{"compound": "reaction Al(EtCp)Cl2* → Al(EtCp)Cl* + Cl* on Al/Ru-terminated RuAl(110)", "method": "harmonic transition-state theory on RPBE//rev-vdW-DF2", "log10 of the reactive sticking coefficient at 300 °C": -0.7}
{"compound": "uncovered (0001) face of titanium", "system": "Si atom (in C3H7Si; bonded to 3 C, and to 4 Ti of the surface) of reacted SiMe3Cl (split into C3H7Si (on Ti), 2 × H (on Ti) and Cl (on Ti)), surface coverage 0.84 nm⁻²", "method": "RPBE ΔSCF on r2SCAN+rVV10 geometries", "remark": "its lab check passed, but had no case like this; other products may be lower", "Si 2p3/2 BE (vs. EF, one-point calibration to experiment) [eV]": 100.01}
{"compound": "ordinary Si-Si bond close to the interface of SiO₂ with Si₀.₅Ge₀.₅(001) coherently strained to Si", "system": "distance from interface 1 into the Si₀.₅Ge₀.₅: 1.6 Å", "method": "hybrid DFT (HSE06)", "remark": "one site in one model; one charge is only metastable; this method missed its lab check", "energy of the +1/0 transition level relative to the valence-band edge of Si₀.₅Ge₀.₅ [eV]": -1.39}
{"compound": "amorphous Ta₂O₅ with an areal OH density of 4.7 groups/nm²", "system": "reaction O-Hf(NMe2)3* + H2O → O-Hf(NMe2)2(OH)* + HNMe2 (co-reactant's ligand exchange; following O-H* + Hf(NMe2)4 → O-Hf(NMe2)3* + HNMe2; the grafted Hf is bonded to one O and one OH of the surface), surface cell area 1.27 nm²", "method": "rev-vdW-DF2//r2SCAN+rVV10", "remark": "r2SCAN+rVV10 missed its lab check on barriers; a barrierless path may exist; a lower path may exist; one patch of a glass that a learned potential made; the starting surface has a lower form", "ΔE‡ (from the adsorbed state) [eV]": 0.00, "transition state energy with respect to the isolated reactants [eV]": -0.67}
{"compound": "an adlayer of vtms on Al/Cu-terminated η2-CuAl(001) (axes b < c < a)", "system": "1.23 nm² cell, vtms: vinyltrimethylsilane, SiC5H12", "method": "rev-vdW-DF2", "remark": "not checked against measurements", "adsorption energy per adsorbate averaged over the adlayer, 0.8 per square nanometre, negative if bound [eV]": -1.67, "adsorption energy per adsorbate averaged over the adlayer, 1.6 per square nanometre, negative if bound [eV]": -1.68, "adsorption energy per adsorbate averaged over the adlayer, 2.4 per square nanometre, negative if bound [eV]": -1.58, "adsorption energy per adsorbate averaged over the adlayer, 3.2 per square nanometre, negative if bound [eV]": -1.20}
{"compound": "amorphous 2:1:3 indium-gallium-zinc oxide", "system": "O atom (bonded to 2 In and 2 Zn at 1.96 to 2.31 Å), pristine, quenched model 7", "method": "HSE06 on r2SCAN geometries", "remark": "such values missed their lab check; a learned potential made the glass", "¹⁷O NMR quadrupolar coupling parameter C_Q [MHz]": 1.43}
{"compound": "AlN", "system": "substitutional Sr on the Al site (Sr_Al), total magnetic moment 3 μB for q = +2 and 2 μB for q = +1, metastable configuration at q = +1", "method": "HISS", "remark": "the spin is unsure; such values missed their lab check", "relaxation energy in charge state +2, from the equilibrium geometry of charge state +1 [eV]": 0.90, "Huang–Rhys factor S for relaxation in charge state +2 from the geometry of charge state +1": 19, "ħΩ (charge +2, +2/+1 configuration coordinate) [meV]": 40, "relaxation energy in charge state +1, from the equilibrium geometry of charge state +2 [eV]": 0.90, "Huang–Rhys factor S for relaxation in charge state +1 from the geometry of charge state +2": 18, "ħΩ (charge +1, +2/+1 configuration coordinate) [meV]": 42}
{"compound": "AuAl₂", "space_group": "Fm3̄m, no. 225", "system": "vacancy-assisted Mn migration, Al-substitutional, in a pair with V_Al, rich limits at Δμi = 0 or zero vacancy formation energy, whichever is reached first, without other compounds", "method": "DFT (r2SCAN)", "remark": "this method missed its lab check; diffusion in real samples may be far faster", "Ea for diffusion, equilibrium cv, Au-rich [eV]": 2.22, "Ea for diffusion, equilibrium cv, Al-rich [eV]": 2.95}
{"compound": "c-BP", "system": "substitutional Cr on the B site (Cr_B), N_defect = 1e20 cm^-3, charge state -1, free-carrier scattering omitted", "method": "r2SCAN + T-matrix and Boltzmann transport", "remark": "this method missed its lab check on dopants that give free carriers", "κph at 300 K for a 20 nm phonon-boundary scattering length [W m-1 K-1]": 25.6, "κph at 300 K for a 100 nm phonon-boundary scattering length [W m-1 K-1]": 54.2, "κph at 300 K for a 1000 nm phonon-boundary scattering length [W m-1 K-1]": 93.2}
{"compound": "amorphous In-Ga-Zn oxide (In:Ga:Zn = 4:1:1)", "system": "O atom (bonded to 3 In and 1 Zn; 3.10 Å from the defect) at an O vacancy (charge 0; the missing O was bonded to 4 In; nearest metals In at 1.8 Å, In at 2.1 Å, In at 2.2 Å, In at 2.8 Å and In at 3.5 Å)", "method": "LAK on r2SCAN geometries", "remark": "such values missed their lab check; a learned potential made the glass; includes a lasting rearrangement of the glass", "¹⁷O NMR quadrupolar coupling parameter C_Q [MHz]": -2.68}
{"compound": "CH₃(ads) on CH₂CHCH₂-precovered Ru(0001) with a CH₂CHCH₂ areal density of 2.9 × 10^14 cm⁻²", "system": "1.02 nm² surface supercell", "method": "optB88-vdW//rev-vdW-DF2", "remark": "the same calculation in rev-vdW-DF2 missed its lab check on clean surfaces", "adsorption energy E_ads (negative = bound) [eV]": -2.15, "adsorption energy difference from the bare surface (positive if weaker) [eV]": 0.19}
{"compound": "amorphous gallium zinc oxide with an atomic Ga:Zn ratio of 5:1", "system": "Ga atom (bonded to 5 O at 1.87 to 2.04 Å) (the higher in coupling of 2 such), pristine, quenched model 7", "method": "HSE06 on r2SCAN geometries", "remark": "such values missed their lab check; a learned potential made the glass", "gallium-71 quadrupolar coupling C_Q [MHz]": 8.0}